First-principles data

Compound & Space group & Method & Remark & Highest zone-center phonon frequency [cm-1] \\
\hline
CdPb$_2$SeTe$_2$ & C2/m & PET-OMat-S (machine-learned potential) & without LO-TO splitting & 152 \\
Ga$_3$NiIr$_2$Ti$_3$ & P$\bar{6}$2m & MACE-MPA-0 (machine-learned potential) & without LO-TO splitting & 232 \\
Al$_2$CuAu$_6$ & Fmmm & EAM (force field) & doubtful: it relaxed to a cell whose proportions differ from the given one's by over 8%; without LO-TO splitting & 236 \\
Ru$_2$MoNb$_3$ & Cmmm & DFT (PBEsol) & without LO-TO splitting & 254 \\
Cd$_2$KRbAs$_2$ & P$\bar{3}$m1 & MACE-MPA-0 (machine-learned potential) & without LO-TO splitting & 183 \\
VRh4Pt4 & I4/mmm & DFT (PBEsol) & without LO-TO splitting & 249 \\
Pt2PdGe4 & R-3m & DFT (PBEsol) & without LO-TO splitting & 223 \\
InGaAl3Sb5 & Imm2 & PET-OMat-S (machine-learned potential) & without LO-TO splitting & 321 \\
CdZn4O5 & I-4 & MACE-MPA-0 (machine-learned potential) & without LO-TO splitting & 481 \\
Al$_3$NiCo$_2$ & P3m1 & DFT (PBEsol) & without LO-TO splitting & 362 \\
Ga$_4$InP$_5$ & R3m & MACE-MPA-0+D3(BJ) (machine-learned potential) & without LO-TO splitting & 376 \\
Y$_4$CSn$_2$ & I4/mmm & DFT (PBEsol) & without LO-TO splitting & 484 \\
CoO8Cl2 & R-3 & rVV10 & without LO-TO splitting & 1200 \\
Ni$_3$Pd$_2$Co$_2$ & R3m & EAM (force field) & without LO-TO splitting & 303 \\
Zn$_6$Zr$_2$Sc & P6/mmm & DFT (PBEsol) & without LO-TO splitting & 243 \\
Fe$_7$Mn & Cmmm & DFT (PBEsol) & without LO-TO splitting & 337 \\